{"compound": "Zr(NMe2)4 adsorbed on GaN(0001), with OH on three in four of the top Ga atoms and H2O on the rest", "system": "coverage 0.95 per nm², intact", "method": "r²SCAN+rVV10", "remark": "the slab has an unscreened polarization field; the surface is metastable, as it has a lower form; at best metastable, as a reacted form is lower in r2SCAN+rVV10", "shortest bond from adsorbate Zr to surface O [Å]": 2.35, "shortest H···N hydrogen-bond distance (surface O-H donor) [Å]": 1.71, "largest-magnitude change in Zr-N bond length on adsorption (signed) [Å]": 0.089, "largest-magnitude change in C-N bond length on adsorption (signed) [Å]": 0.020, "largest-magnitude change in C-H bond length on adsorption (signed) [Å]": -0.011}
{"compound": "amorphous ternary oxide containing gallium and zinc in a mole ratio of 2 to 1", "system": "Ga atom (with a share of the trapped electrons; neighbours O at 1.88, 1.93 and 1.98 Å; H at 2.05 Å; nearest metal Ga at 2.42 Å; 1.47 Å from the defect) at an O vacancy holding one H (charge -1; as H on metal; the missing O was bonded to 3 Ga; nearest metals Ga at 1.5 Å, Ga at 1.7 Å, Ga at 2.1 Å, Zn at 3.6 Å and Ga at 3.6 Å)", "method": "r2SCAN", "remark": "a learned potential made the glass; metals trap two of the electrons", "gain ΔNs in sphere-integrated s-state occupation, referenced to the same atom in the defect-free system": 0.11}
{"compound": "rutile GeO₂", "system": "Y substitutional on Ge, charge +1, spin 1, about C2v symmetry, nucleus: O with 3 Ge at 1.87 to 1.92 Å, 2.55 Å from the atom with the most spin, mean of 4 alike", "method": "HSE06", "¹⁷O A_iso [MHz]": -1.53, "¹⁷O dipolar hyperfine coupling T (A∥ = a_iso + 2T) [MHz]": -2.90, "nuclear quadrupole coupling constant of ¹⁷O [MHz]": 7.56, "quadrupolar asymmetry parameter ηQ": 0.03, "atomic spin population (Voronoi partitioning) [electrons]": 0.029, "atomic s spin population ρs (PAW sphere) [electrons]": 0.001}
{"compound": "a rearranged form of fluorinated α-Al2O3(1-102), with terminal F and bridging F, after adsorbing 3.3 HF per nm²", "system": "1.22 nm² cell", "method": "r²SCAN+rVV10", "remark": "a rebuilt layer, which a real surface needn't reach; from a provisional projection", "initial-state average ICOHP of the back bonds to Al left unbroken, for surface F that gains 1 added H neighbours [eV]": -4.70, "average F-Al back-bond ICOHP after surface modification (unbroken bonds, surface F with 1 added H) [eV]": -5.69}
{"compound": "a-In–Ga–Zn–O with cation ratio In:Ga:Zn = 3:2:1", "system": "O atom (bonded to 1 In, 1 Ga and 1 Zn at 1.87 to 2.09 Å), defect-free, quenched sample 6", "method": "r²SCAN with semicore states", "remark": "such values missed their lab check; a learned potential made the glass", "¹⁷O QCC (C_Q) [MHz]": 6.15}
{"compound": "ordered Hf₀.₅Zr₀.₅O₂", "space_group": "Pc", "system": "pair made of a Si substitutional on Hf and a Sr substitutional on Hf, polar orthorhombic phase, Hf and Zr in alternate (001) planes, charge -1, spin 1/2, about C1 symmetry, nucleus: O with 2 Hf at 2.07 to 2.12 Å and 1 Zr at 2.15 Å, 2.56 Å from the atom with the most spin", "method": "r²SCAN on HSE06 geometries", "remark": "this charge is never the stable one", "nuclear quadrupole coupling constant of ¹⁷O [MHz]": 1.38, "atomic spin population (Voronoi partitioning) [electrons]": 0.056}
{"compound": "amorphous-phase TiSi₂O₆", "system": "one He atom, at one cell's bottleneck, in a ring of 3 Ti, 3 Si and 6 O atoms, centred 2.26 Å from the nearest atom of the undisturbed glass, closest contact He to O 2.40 Å", "method": "r²SCAN+rVV10", "remark": "a learned potential made the glass", "hop length d over the migration barrier [Å]": 5.1, "largest net host-atom displacement for the hop across the barrier [Å]": 0.1, "Em of that single hop from its higher-energy site (coarser settings) [eV]": 0.22, "energy barrier for that single jump from its lower-energy side at coarser settings [eV]": 0.29}
{"compound": "interstitial hydrogen in amorphous indium tin zinc oxide (In:Sn:Zn = 3:1:2)", "system": "mean over O sites bonded to 4 In", "method": "r2SCAN", "remark": "a learned potential made the glass; not checked against measurements", "energy offset from the mean O site, q = +1 [eV]": 0.13}